DFT results

formula & case & functional & remark & log10 of the rate coefficient for crossing the barrier, in s⁻¹, at 1100 °C & log10 of the rate coefficient for crossing the barrier, in s⁻¹, at 1350 °C & log10 of the rate coefficient for crossing the barrier, in s⁻¹, at 1600 °C \\
\hline
otherwise H-covered 4H-SiC(0001) with bilayer steps & reaction CH3* → CH2* + H* (decomposition of an adsorbed fragment; the group's H moves to a surface C atom that is two bonds from its site) at two neighbouring atoms of a step's edge (C-CH3 and bare C), 2.62 nm² cell & transition-state theory on ωB97M-V//r2SCAN+rVV10 & r2SCAN+rVV10 missed its lab check on barriers & 7.8 & 8.6 & 9.2 \\